intermediate in the aqueous cleavage of the Si-C bond of Si(OH)3-CH2SiH3 (a cluster model of SiC or SiCO) by acid hydrolysis with H3O⁺, 6 further explicit waters, etchant at 1 mol/L, direct path with no adduct; at this point: with the bond whole | ωB97M-V/SMD//B3LYP-D4 | Wiberg bond index of the Si–C bond to the leaving group 0.32 | central Si atomic charge (IAO) 1.95 e | partial charge on the leaving carbon from intrinsic atomic orbital analysis -1.01 e
the second transition state in the aqueous oxidation of the Si-C bond of Si(OSiH3)3-CH3 (a cluster model of a low-k organosilicate) by H2SO5, 3 further explicit waters, etchant at 1 mol/L, its parts already together, multistep oxidation; at this point: C-O forms, Si-C breaks, O-O breaks and H transfer | ωB97M-V/SMD//B3LYP-D4 (remark: probably too high, as this functional overestimates saddles with a long O-O bond) | Wiberg bond index of the Si–C bond to the leaving group 0.58 | central Si atomic charge (IAO) 1.80 e | partial charge on the leaving carbon from intrinsic atomic orbital analysis -0.79 e
the intermediate in the aqueous cleavage of the Si-C bond of Si(OH)3-CH2SiH3 (a cluster model of SiC or SiCO) by F⁻, 4 further explicit waters, etchant at 1 mol/L, associative path; at this point: adduct | ωB97M-V/SMD//B3LYP-D4 | Wiberg bond index of the Si–C bond to the leaving group 0.72 | central Si atomic charge (IAO) 1.81 e | partial charge on the leaving carbon from intrinsic atomic orbital analysis -1.12 e | Wiberg bond index (WBI) for the new Si-F bond 0.45
intermediate in the aqueous cleavage of the Si-C bond of Si(CH3)2(OH)-CH3 (a cluster model of a low-k organosilicate) by HF, 3 further explicit waters, etchant at 1 mol/L, dissociative path; at this point: with the bond broken and nothing in its place | ωB97M-V/SMD//B3LYP-D4 | Wiberg bond index of the Si–C bond to the leaving group 0.04 | central Si atomic charge (IAO) 1.72 e | partial charge on the leaving carbon from intrinsic atomic orbital analysis -0.68 e
second transition state in the aqueous cleavage of the Si-C bond of SiF3-CH3 (a cluster model of a low-k organosilicate) by water, 2 further explicit waters, in pure water, associative path; at this point: H transfer | ωB97M-V/SMD//B3LYP-D4 | Wiberg bond index of the Si–C bond to the leaving group 0.79 | central Si atomic charge (IAO) 1.95 e | partial charge on the leaving carbon from intrinsic atomic orbital analysis -0.96 e
second transition state in the aqueous cleavage of the Si-C bond of Si(CH2SiH3)F2-CH2SiH3 (a cluster model of SiC or SiCO) by HF2⁻, 3 further explicit waters, etchant at 1 mol/L, associative path; at this point: Si-C breaks and H transfer | ωB97M-V/SMD//B3LYP-D4 | Wiberg bond index of the Si–C bond to the leaving group 0.49 | central Si atomic charge (IAO) 1.86 e | partial charge on the leaving carbon from intrinsic atomic orbital analysis -1.07 e
intermediate in the aqueous cleavage of the Si-C bond of Si(OH)3-CH2SiH3 (a cluster model of SiC or SiCO) by OH⁻, 2 further explicit waters, etchant at 1 mol/L, associative path; at this point: adduct | ωB97M-V/SMD//B3LYP-D4 | Wiberg bond index of the Si–C bond to the leaving group 0.71 | central Si atomic charge (IAO) 1.77 e | partial charge on the leaving carbon from intrinsic atomic orbital analysis -1.11 e
the second transition state in the aqueous cleavage of the Si-C bond of Si(OSiH3)2(OH)-CH3 (a cluster model of a low-k organosilicate) by water, 3 further explicit waters, in pure water, associative path; at this point: Si-C breaks and H transfer | ωB97M-V/SMD//B3LYP-D4 | Wiberg bond index of the Si–C bond to the leaving group 0.44 | central Si atomic charge (IAO) 1.81 e | partial charge on the leaving carbon from intrinsic atomic orbital analysis -0.88 e
second intermediate in the aqueous cleavage of the Si-C bond of Si(OH)F2-CH3 (a cluster model of a low-k organosilicate) by HF2⁻, 3 further explicit waters, etchant at 1 mol/L, associative path; at this point: adduct | ωB97M-V/SMD//B3LYP-D4 | Wiberg bond index of the Si–C bond to the leaving group 0.71 | central Si atomic charge (IAO) 1.86 e | partial charge on the leaving carbon from intrinsic atomic orbital analysis -0.91 e
second transition state in the aqueous cleavage of the Si-C bond of Si(OH)3-C≡CH (a cluster model of a low-k film, as made or after a plasma) by water, 3 further explicit waters, in pure water, associative path; at this point: Si-C breaks and 2 H transfers | ωB97M-V/SMD//B3LYP-D4 | Wiberg bond index of the Si–C bond to the leaving group 0.22 | central Si atomic charge (IAO) 1.88 e | partial charge on the leaving carbon from intrinsic atomic orbital analysis -0.55 e
intermediate in the aqueous cleavage of the Si-C bond of Si(OSiH3)3-CH3 (a cluster model of a low-k organosilicate) by two HF, 3 further explicit waters, etchant at 1 mol/L, its parts already together, associative path; at this point: adduct | ωB97M-V/SMD//B3LYP-D4 | Wiberg bond index of the Si–C bond to the leaving group 0.80 | central Si atomic charge (IAO) 1.79 e | partial charge on the leaving carbon from intrinsic atomic orbital analysis -0.90 e | Wiberg bond index (WBI) for the new Si-F bond 0.44
the intermediate in the aqueous cleavage of the Si-C bond of Si(OSiH3)3-CH3 (a cluster model of a low-k organosilicate) by F⁻, 3 further explicit waters, etchant at 1 mol/L, associative path; at this point: adduct | ωB97M-V/SMD//B3LYP-D4 | Wiberg bond index of the Si–C bond to the leaving group 0.78 | central Si atomic charge (IAO) 1.79 e | partial charge on the leaving carbon from intrinsic atomic orbital analysis -0.91 e | Wiberg bond index (WBI) for the new Si-F bond 0.45
intermediate in the aqueous cleavage of the Si-C bond of Si(OH)3-CH2Si(OH)3 (a cluster model of SiC or SiCO) by OH⁻, 3 further explicit waters, etchant at 1 mol/L, associative path; at this point: adduct | ωB97M-V/SMD//B3LYP-D4 | Wiberg bond index of the Si–C bond to the leaving group 0.71 | central Si atomic charge (IAO) 1.77 e | partial charge on the leaving carbon from intrinsic atomic orbital analysis -1.19 e
second transition state in the aqueous cleavage of the Si-C bond of Si(OH)2-CH2 in the ring Si(OH)2CH2(SiH2CH2)2 (a cluster model of SiC or SiCO) by F⁻, 3 further explicit waters, etchant at 1 mol/L, associative path; at this point: Si-C breaks and H transfer | ωB97M-V/SMD//B3LYP-D4 | Wiberg bond index of the Si–C bond to the leaving group 0.14 | central Si atomic charge (IAO) 1.84 e | partial charge on the leaving carbon from intrinsic atomic orbital analysis -1.23 e
intermediate in the aqueous cleavage of the Si-C bond of Si(OH)F2-CH2SiH3 (a cluster model of SiC or SiCO) by HF, 3 further explicit waters, etchant at 1 mol/L, associative path; at this point: adduct | ωB97M-V/SMD//B3LYP-D4 | Wiberg bond index of the Si–C bond to the leaving group 0.76 | central Si atomic charge (IAO) 1.94 e | partial charge on the leaving carbon from intrinsic atomic orbital analysis -1.14 e
first transition state in the aqueous cleavage of the Si-C bond of Si(OH)3-CH2SiH3 (a cluster model of SiC or SiCO) by acid hydrolysis with H3O⁺, no further explicit waters, etchant at 1 mol/L, direct path with no adduct; at this point: H transfer | ωB97M-V/SMD//B3LYP-D4 | Wiberg bond index of the Si–C bond to the leaving group 0.59 | central Si atomic charge (IAO) 1.92 e | partial charge on the leaving carbon from intrinsic atomic orbital analysis -1.15 e
second transition state in the aqueous cleavage of the Si-C bond of Si(OH)2F-CH2SiH3 (a cluster model of SiC or SiCO) by F⁻, 3 further explicit waters, etchant at 1 mol/L, associative path; at this point: Si-C breaks and H transfer | ωB97M-V/SMD//B3LYP-D4 | Wiberg bond index of the Si–C bond to the leaving group 0.17 | central Si atomic charge (IAO) 1.99 e | partial charge on the leaving carbon from intrinsic atomic orbital analysis -1.20 e
second transition state in the aqueous cleavage of the Si-C bond of Si(OH)3-CH2SiH3 (a cluster model of SiC or SiCO) by HF2⁻, 4 further explicit waters, etchant at 1 mol/L, associative path; at this point: Si-C breaks and 3 H transfers | ωB97M-V/SMD//B3LYP-D4 | Wiberg bond index of the Si–C bond to the leaving group 0.14 | central Si atomic charge (IAO) 1.96 e | partial charge on the leaving carbon from intrinsic atomic orbital analysis -1.23 e
second transition state in the aqueous cleavage of the Si-C bond of Si(OH)3-CH2CH2SiH3 (a cluster model of SiC or SiCO) by OH⁻, 3 further explicit waters, etchant at 1 mol/L, associative path; at this point: Si-C breaks and H transfer | ωB97M-V/SMD//B3LYP-D4 | Wiberg bond index of the Si–C bond to the leaving group 0.18 | central Si atomic charge (IAO) 1.88 e | partial charge on the leaving carbon from intrinsic atomic orbital analysis -0.82 e
the second transition state in the aqueous cleavage of the Si-C bond of Si(OH)3-C(SiH3)3 (a cluster model of SiC or SiCO) by HF2⁻, 3 further explicit waters, etchant at 1 mol/L, associative path; at this point: Si-C breaks | ωB97M-V/SMD//B3LYP-D4 | Wiberg bond index of the Si–C bond to the leaving group 0.10 | central Si atomic charge (IAO) 1.97 e | partial charge on the leaving carbon from intrinsic atomic orbital analysis -1.54 e
first transition state in the aqueous oxidation of the Si-C bond of Si(OSiH3)3-CH3 (a cluster model of a low-k organosilicate) by peracetic acid, 3 further explicit waters, etchant at 1 mol/L, multistep oxidation; at this point: Si-O forms and 3 H transfers | ωB97M-V/SMD//B3LYP-D4 | Wiberg bond index of the Si–C bond to the leaving group 0.79 | central Si atomic charge (IAO) 1.76 e | partial charge on the leaving carbon from intrinsic atomic orbital analysis -0.91 e | Wiberg bond index (WBI) for the incipient Si–O bond 0.38
intermediate in the aqueous cleavage of the Si-C bond of SiF3-CH3 (a cluster model of a low-k organosilicate) by OH⁻, 3 further explicit waters, etchant at 1 mol/L, associative path; at this point: adduct | ωB97M-V/SMD//B3LYP-D4 | Wiberg bond index of the Si–C bond to the leaving group 0.78 | central Si atomic charge (IAO) 1.90 e | partial charge on the leaving carbon from intrinsic atomic orbital analysis -0.93 e | Wiberg bond index (WBI) for the new Si-O bond 0.69
intermediate in the aqueous cleavage of the Si-C bond of Si(OH)3-CH2CH2SiH3 (a cluster model of SiC or SiCO) by F⁻, 3 further explicit waters, etchant at 1 mol/L, associative path; at this point: adduct | ωB97M-V/SMD//B3LYP-D4 | Wiberg bond index of the Si–C bond to the leaving group 0.73 | central Si atomic charge (IAO) 1.81 e | partial charge on the leaving carbon from intrinsic atomic orbital analysis -0.72 e | Wiberg bond index (WBI) for the new Si-F bond 0.39
the third transition state in the aqueous cleavage of the Si-C bond of Si(NH2)3-CH2SiH3 (a cluster model of SiCN) by HF2⁻, 3 further explicit waters, etchant at 1 mol/L, associative path; at this point: Si-C breaks and H transfer | ωB97M-V/SMD//B3LYP-D4 | Wiberg bond index of the Si–C bond to the leaving group 0.12 | central Si atomic charge (IAO) 1.82 e | partial charge on the leaving carbon from intrinsic atomic orbital analysis -1.23 e